{"compound": "MgPtGa", "space_group": "P-6m2", "method": "DFT (r2SCAN)", "ΔEf [eV atom⁻¹]": -0.70}
{"compound": "HgGe₂SnS₄", "space_group": "Cmmm", "method": "rMS-RPBEl", "remark": "doubtful: it includes the strain energy of another functional's geometry", "ΔEf [eV atom⁻¹]": -0.04}
{"compound": "FePd₃", "space_group": "I4/mmm", "method": "DFT (LDA)", "atomic volume [Å³ per atom]": 13.6}
{"compound": "Fe₂AsI", "space_group": "R3m", "system": "under an applied pressure of 1.5 GPa", "method": "rev-vdW-DF2", "magnetic moment per atom [μB/atom]": 0.50}
{"compound": "UNi₄Al", "space_group": "F-43m", "system": "+1% (001) biaxial strain", "method": "DFT (r2SCAN)", "density of electronic states g(E) within roughly 0.2 eV on either side of the Fermi level [states/eV per atom]": 1.247, "strain energy [meV per atom]": 1.775, "average of the two in-plane principal stresses (tension taken as positive) [GPa]": 2.086}
{"compound": "SrMg₃SiN₄", "space_group": "Cm", "method": "DFT-PBEsol", "lowest ω_opt(Γ) (< 0 if imaginary) [cm^-1]": 114.8, "direction-averaged optical dielectric constant": 5.389, "n∞ (orientational average)": 2.321}
{"compound": "ordered Cs₀.₅K₁.₅S", "space_group": "P-4m2", "system": "same cell size and shape as CsRb₃S₂", "method": "DFT (r2SCAN)", "bulk modulus B [GPa]": 12}
{"compound": "Au₈Zn₂Sn", "space_group": "C2/m", "method": "DFT (r2SCAN)", "calculated density [g/cm³]": 15.68, "average nearest-neighbor distance ⟨dNN⟩ [Å]": 2.705, "lattice angle β of the conventional cell [deg]": 105.8, "⟨d⟩ from the Sn site to its 12 NNs [Å]": 3.036}
{"compound": "ordered Cu₂GeTe₀.₅S₀.₅Se₂", "space_group": "Cm", "system": "-2% (010) biaxial strain", "method": "DFT-PBEsol", "strain energy [meV per atom]": 6.881, "average of the two in-plane principal stresses (tension taken as positive) [GPa]": -2.507}
{"compound": "CdAl2O4", "space_group": "P-42m", "method": "TM", "ΔEf [eV atom⁻¹]": -2.38, "measured": "CdAl2O4 (phase not stated): formation enthalpy = -1919 kJ/mol (298 K)"}
{"compound": "VNO₂F₆", "space_group": "Cmmm", "method": "DD-r2SCANH", "calculated direct gap Eg,dir [eV]": 7.829}
{"compound": "Fe₅Co₂Ni", "space_group": "Cmm2", "system": "uniaxial strain ∥ [100]: -1%", "method": "SOGGA", "density of electronic states g(E) within roughly 0.2 eV on either side of the Fermi level [states/eV per atom]": 1.131, "spin polarization near the Fermi level [%]": -33.95, "max. atomic spin moment ms [μ_B]": 2.413}
{"compound": "C8H26Al2N4", "space_group": "P-1", "system": "-1% biaxial strain in the (001) plane", "method": "rVV10", "strain energy [meV per atom]": 0.023, "average of the two in-plane principal stresses (tension taken as positive) [GPa]": -0.239}
{"compound": "FePt₆Ni", "space_group": "P4/mmm", "method": "SCAN+rVV10", "density of electronic states g(E) within roughly 0.2 eV on either side of the Fermi level [states/eV per atom]": 0.809, "max. atomic spin moment ms [μ_B]": 3.497}
{"compound": "Pb3CdSnTe5", "space_group": "R3m", "system": "-0.8% biaxial strain in the (0001) plane", "method": "PET-OMAD-S (machine-learned potential)", "atomic volume [Å³ per atom]": 31.4}
{"compound": "ordered In₁.₅Al₀.₅NAs", "space_group": "Pmm2", "method": "LAK", "density of electronic states g(E) within roughly 0.2 eV on either side of the Fermi level [states/eV per atom]": 0.120}